First-principles data

Within r²SCAN+rVV10, polar orthorhombic (Pca21) HfO2 with Se on 1.56% of the anion sites (relaxed lattice, Hf32O63Se simulation cell) (remark: not checked against measurements) is found to have a mean optical permittivity of 4.86.

polar orthorhombic (Pca21) Hf0.5Zr0.5O2 with Se on 1.56% of the anion sites (zero pressure, one Hf16Zr16O63Se SQS) was studied in r²SCAN+rVV10 (remark: not checked against measurements), where its mean optical permittivity equals 5.03.

the tetragonal (P42/nmc) phase of HfO2 with cation-site Gd on 12.5% of cation sites and anion-site F on 6.25% of anion sites (zero pressure, one Hf28Gd4O60F4 SQS) was studied in HSE (remark: not checked against measurements; the tetragonal cell is distorted, and is tetragonal only on average), where its mean optical permittivity equals 4.27.

Within HSE, t-phase HfO2 (space group P42/nmc) with 3.12 cation% Ba and 3.12 cation% Mo (zero pressure, one Hf30BaMoO64 SQS) (remark: not checked against measurements; the tetragonal cell is distorted, and is tetragonal only on average) is found to have a mean optical permittivity of 4.45.

C-doped m-HfO2 (P21/c), 1.56% of anion sites substituted, with 1.56% compensating O vacancies (relaxed lattice, Hf32CO62 simulation cell) was studied in DFT-LDA (remark: not checked against measurements), where its mean optical permittivity equals 5.10.

Within r²SCAN, monoclinic (P21/c) Hf0.5Zr0.5O2 with Al on 3.12% of the cation sites, Gd on 3.12% of the cation sites and compensating vacancies on 1.56% of the O sites (stress-free, one quasi-random Hf15Zr15AlGdO63 cell) (remark: not checked against measurements) is found to have a mean optical permittivity of 4.63.

the polar Pca2₁ phase of Hf0.5Zr0.5O2 with 6.25 cat.% Mg and 6.25 cat.% W (zero pressure, one Hf14Zr14Mg2W2O64 SQS) was studied in r²SCAN+rVV10 (remark: not checked against measurements), where its mean optical permittivity equals 4.95.

polar orthorhombic ZrO2 (space group Pca2_1) with 3.12% of the cations replaced by Sc and 1.56% of the anions replaced by H (zero pressure, one Zr31ScO63H SQS) was studied in HSE (remark: not checked against measurements), where its mean optical permittivity equals 4.68.